## a-HfO2/a-SiO2 stack, Hf atom (bonded to 5 O at 1.96 to 2.28 Å and 2 H at 2.00 to 2.33 Å; bonded to the added H; 1.5 Å into the amorphous HfO2 from the interface) at an O vacancy with added 2 H (charge 0; 0.6 Å into the amorphous HfO2 from the interface) in a stack
HSE06 ΔSCF results
remark: atoms' shifts narrowly missed their lab check; one small model of the interface; includes a wider rearrangement of the stack; the frozen core made Hf's shifts 21% too large in test molecules
Hf 4f core-level shift relative to the same atom in the defect-free structure: 0.13 eV